Calculated properties

DFT (r2SCAN) gives Ca2CuAu3Sn4 intermetallic [P-4m2, no. 115] a theoretical density of 8.55 g/cm3.
r2SCAN+U+rVV10 predicts that CsKMnBr4 (cesium potassium manganese bromide) [P21/m, no. 11] (remark: elastically unstable) has a theoretical density of 3.66 g/cm3.
DFT (r2SCAN) gives Ca2AuGa3 intermetallic [Fmmm, no. 69] a theoretical density of 6.23 g/cm3.
DFT (r2SCAN) gives CePS [Pnma, no. 62] a theoretical density of 5.04 g/cm3.